DFT results

Task: estimate the r2SCAN meta-GGA result for Sn$_2$CdPb$_2$S$_5$ [R$\bar{3}$m, rhombohedral] (-1.5% equibiaxial strain in (0001)).
Answer: V/N 24 Å³/atom

Task: estimate the PBEsol+D4 result for Na$_6$OTe$_2$ [P$\bar{3}$m1, trigonal] (remark: doubtful).
Answer: harmonic average of the effective mass of holes over crystal directions 1.016 m_0

Q: What does MACE-MPA-0 (machine-learned potential) give for Hg$_4$BeSSe$_4$ [R3m, rhombohedral]?
A: The enthalpy of formation is -0.2 eV atom⁻¹.

Task: estimate the SevenNet-l3i5 (machine-learned potential) result for NiPt$_2$Co [P2/m, monoclinic] (+2.4% equibiaxial strain in (001)) (remark: without LO-TO splitting).
Answer: highest Γ-point phonon frequency 248 cm⁻¹

Q: What does GGA-PBEsol give for Ge3Se4O2 [P1] (remark: without LO-TO splitting)?
A: The highest Γ-point phonon frequency is 752 cm⁻¹.

Q: What does HSE06 hybrid DFT give for SnTi$_6$Sb$_2$ [P$\bar{6}$2m, hexagonal]?
A: The computed bandgap energy is 0.0 eV.

Task: estimate the PET-OMat-S (machine-learned potential) result for Y$_4$PNS$_2$ [P2/m, monoclinic].
Answer: min. optical phonon freq. at Γ (imag. as negative) 92.60 cm⁻¹

Task: estimate the PET-OMat-S (machine-learned potential) result for CuLa$_2$PS$_5$ [Ima2, orthorhombic].
Answer: min. optical phonon freq. at Γ (imag. as negative) -49.64 cm⁻¹

Q: What does GW (G₀W₀@HSE06) give for CdCN2 [R-3m]?
A: The computed lowest direct bandgap is 4.258 eV.

Task: estimate the r2SCAN meta-GGA result for NiRhP [P4/nmm, tetragonal].
Answer: enthalpy of formation -0.7 eV atom⁻¹

Task: estimate the SevenNet-l3i5 (machine-learned potential) result for WTi2VC4 [Pmm2].
Answer: bulk elastic modulus 251 GPa

Task: estimate the r2SCAN meta-GGA result for SnInCu [P4$_2$/mmc, tetragonal].
Answer: mass density 7.689 g/cm^3, mean distance to the closest neighbouring atom 2.752 Å, cell length a 4.476 Å, lattice constant c 6.406 Å and mean Cu-site bond distance (CN = 8) 2.752 Å

Q: What does r2SCAN meta-GGA give for Ni$_2$CaSi [P6$_3$/mmc, hexagonal]?
A: The bulk resistivity at room temperature is 12 μΩ-cm.

Q: What does HISS give for W$_2$GaCuO$_6$ [R3, rhombohedral]?
A: The computed bandgap energy is 0.0 eV.

Task: estimate the GGA-PBEsol result for Ca3Al2GaSi2NbO14 [C2] (remark: doubtful).
Answer: electron band mass 1.95 m_0

Task: estimate the optPBE-vdW result for AlGeO$_3$ [P$\bar{3}$1m, trigonal].
Answer: min. optical phonon freq. at Γ (imag. as negative) 191.1 cm⁻¹